Computed values

At the r2SCAN+D3(BJ) level, Zn5CuSiO8 [Immm] shows a magnetization M of 0.1 μB per atom. At the PBEsol level, Ru$_2$Co$_2$Cu [I4mm, tetragonal] shows a magnetization M of 0.1 μB per atom. At the rMGGAC level, CoNiCu [P4/nmm, tetragonal] (remark: doubtful: the run may have ended in a false, metastable or unconverged electronic or spin state) shows a magnetization M of 0.8 μB per atom. At the HSE06 level, BaLaFeAsO$_6$ [Cm, monoclinic] shows a magnetization M of 0.4 μB per atom. According to PBEsol, Ti$_3$Se$_4$ [C2/m, monoclinic] (+1.5% uniaxial strain along [001]) has a magnetization M of 0.0 μB per atom. At the HSE06 level, Y$_2$Mo$_2$O$_7$ [Fd$\bar{3}$m, cubic] (-0.8% uniaxial strain along [001]) shows a magnetization M of 0.4 μB per atom. At the PBEsol level, AuAgCo6In4 [P3m1] shows a magnetization M of 0.6 μB per atom. According to PBEsol+SOC, CoCu$_{11}$ [C2/m, monoclinic] has a magnetization M of 0.1 μB per atom. At the LDA level, Fe$_{10}$CoPt [P$\bar{1}$, triclinic] shows a magnetization M of 2.3 μB per atom. According to HSE06, RhAgP$_2$O$_8$ [C2/m, monoclinic] (+3% biaxial strain in the (001) plane, other dimensions held) has a magnetization M of 0.0 μB per atom. According to PBEsol+SOC, Co$_2$Pd$_8$Ga [C2/m, monoclinic] has a magnetization M of 0.5 μB per atom. At the LDA level, VPt$_3$ [P6$_3$/mmc, hexagonal] (spins ferromagnetic) shows a magnetization M of 0.1 μB per atom. As measured, VPt3 (Cu3Au type, Pm-3m) has a saturation moment per atom of 0.0253 μB (atomically ordered). At the OFR2 level, Hf$_2$Nb$_3$CrN$_6$ [P3m1, trigonal] shows a magnetization M of 0.2 μB per atom. At the r2SCAN level, MgMoF6 [P-31c] (-0.8% biaxial strain in the (0001) plane) shows a magnetization M of 0.2 μB per atom. According to LAK, Mn$_2$O$_3$ [Ia$\bar{3}$, cubic] has a magnetization M of 1.6 μB per atom. According to HSE06, MnAg$_3$Se$_4$ [I$\bar{4}$2m, tetragonal] (spins ferromagnetic) has a magnetization M of 0.2 μB per atom. According to HSE06, MnS2 [P-3m1] (+2.4% biaxial strain in the (0001) plane) has a magnetization M of 1.0 μB per atom. At the HSEsol level, Tm$_2$O$_2$Se [P$\bar{3}$m1, trigonal] shows a magnetization M of 0.8 μB per atom. At the PBEsol level, Ba$_3$EuTi$_4$O$_{10}$ [I4/mmm, tetragonal] shows a magnetization M of 0.4 μB per atom. According to r2SCAN, MoTlOCl$_4$ [C2, monoclinic] has a magnetization M of 0.1 μB per atom. At the optB86b-vdW level, α-Sr$_2$VO$_4$ shows a magnetization M of 0.1 μB per atom. According to r2SCAN, B20 CrGe (spins parallel) has a magnetization M of 1.0 μB per atom. At the r2SCAN level, V2FeC2 [Cmc21] shows a magnetization M of 0.4 μB per atom. At the r2SCAN level, Fe$_2$Co$_3$ [R$\bar{3}$m, rhombohedral] shows a magnetization M of 2.3 μB per atom.